According to RPBE//rev-vdW-DF2, (CH3)3CNH2 adsorbed on Ru(0001) precovered with 5.9 CH3 per nm² (1.02 nm² cell) (remark: the same calculation in rev-vdW-DF2 missed its lab check on clean surfaces) has an E_ads (negative if bound) of 0.67 eV and a shift in adsorption energy vs. the clean surface (positive if weaker) of 0.98 eV.
At the r2SCAN meta-GGA level, the O atom (of those within 4 Å) whose 1s level changes most at interstitial H (charge -1) in amorphous phase of In-Ga-Zn-O with 5:1:3 cation stoichiometry (remark: such values missed their lab check; a learned potential made the glass; some sites include a lasting rearrangement of the glass; most sites probably have a lower form) shows a mean absolute nuclear quadrupole coupling constant C_Q of oxygen-17 across 24 sites of 3.25 MHz, a smallest absolute ¹⁷O quadrupole coupling constant C_Q among 24 sites of 0.83 MHz, a ¹⁷O NMR quadrupolar coupling magnitude abs(C_Q), highest of 24 sites of 5.75 MHz, a 1σ variation over 24 sites in the unsigned ¹⁷O NMR quadrupolar coupling C_Q of 1.47 MHz, a mean absolute ¹⁷O NQCC (C_Q) for the 3 sites with a first coordination shell of 2 In and 1 Zn of 4.67 MHz and a mean absolute ¹⁷O NQCC (C_Q) for the 5 sites with a first coordination shell of 2 In and 2 Zn of 2.25 MHz.